ωB97M-V/SMD//B3LYP-D4 run on second transition state in the aqueous cleavage of the Si-O bond of Si(OSiH3)(OH)2-OH (a cluster model of SiO2) by OH⁻, 3 further explicit waters, etchant at 1 mol/L, associative path; at this point: Si-O breaks and H transfer finished: Si-O Wiberg bond order (bond to the leaving group) = 0.22, intrinsic atomic orbital charge on the central Si = 1.88 e, intrinsic atomic orbital charge on the leaving O = -0.91 e
optB86b-vdW on r²SCAN geometries run on NbSi2 in P6222, migration of the Mn interstitial (remark: not checked against measurements) finished: migration barrier (along [001]) = 1.91 eV, migration barrier (in all three dimensions) = 2.31 eV, solution energy at the highest saddle (against bulk Mn) = 3.66 eV